Calculated properties

When a complex of substitutional Sc on the Hf site and Cu in an interstitial position in m-hafnium oxide (charge state -2) is calculated with r2SCAN meta-GGA, the average Bader charge of 2 O atoms 1.6 Å from the defect center is -1.29 e, the QTAIM charge of a single O atom 2.4 Å away from the defect centre is -1.30 e, the QTAIM charge of a single O atom 2.5 Å away from the defect centre is -1.36 e, the QTAIM charge of a single O atom 2.8 Å away from the defect centre is -1.36 e, the QTAIM charge of a single O atom 3.0 Å away from the defect centre is -1.37 e and the QTAIM charge of a single Hf atom 3.1 Å away from the defect centre is 2.47 e.
We ran HSE06-D3(BJ)//r2SCAN+rVV10 with a ωB97M-V cluster correction on the reaction O-Ti(OEt)3* + H2O → O-Ti(OH)(OEt)2* + EtOH (co-reactant's ligand exchange; following O-H* + Ti(OEt)4 → O-Ti(OEt)3* + EtOH; the grafted Ti is bonded to one O of the surface) on hydroxylated α-cristobalite SiO2(101) (single silanols, 4.9 OH/nm²) (in-plane supercell area of 1.63 nm²) (remark: not checked against measurements) and found that its binding energy of the reactant to the surface (negative if bound) is -0.68 eV, its ΔE_rxn (separated reactants → separated products) is 0.32 eV, its energy of reaction with all products still adsorbed, relative to the isolated reactants is -0.59 eV and its desorption energy E_des of the gaseous product is 0.91 eV.